Calculated properties

| Crystal | Space group | Case | Functional | Remark | Result |
|---|---|---|---|---|---|
| Ge-substituted ZrO2 with the tetragonal P42/nmc structure and an Ge cation fraction of 25% | - | cell and ions relaxed to zero stress, single Zr24Ge8O64 SQS cell | DFT-LDA | not checked against measurements; the tetragonal cell is distorted, and is tetragonal only on average | computed band gap Eg (counting any defect levels) 3.12 eV |
| La3Se4 | I-43d, cubic | cell and coordinates from the r²SCAN meta-GGA | r²SCAN + spin-orbit coupling | without dispersion, so weakly bound layers or chains may lie too far apart | ⟨vF⟩ 2.11 ×10⁵ m/s |
| gas-phase dissociative electron attachment e⁻ + AlH(OMe)2 → AlH(OMe)⁻ + OCH3 | - | - | r²SCAN-D4//ωB97X-D3(BJ) | not checked against measurements | 0 K thermochemical threshold energy 3.63 eV |
| 4H-silicon carbide | - | Ti_i defect, total magnetic moment 3 μB for q = +1 and 2 μB for q = 0 | HSE06 hybrid DFT | the spin is unsure | offset ΔQ of the potential energy curve minima for charge states +1 and 0 0.75 amu^½ Å; ΔR_max between charge states +1 and 0 0.06 Å |